PBE+D3(BJ) gives Br6Cl6K3RbSe2 [R3m, rhombohedral] (remark: doubtful: the cell and its end members may not have kept one structure) a mixing energy relative to K2SeBr3Cl3 and Rb2SeBr3Cl3 in the R-3m structure of 0.322 meV atom⁻¹.